Li2 O6 Ti1 W1 (No. 83) by HSE06 hybrid DFT -> calculated minimum vertical band gap 3.246 eV